Simulation summary

At the HSE06 hybrid DFT level, CaThF6 (Fm-3m) shows a calculated VBM–CBM gap of 8.89 eV. According to r²SCAN+rVV10, K3Au(N3)2 (P-3m1) has an E_form of -0.18 eV atom⁻¹.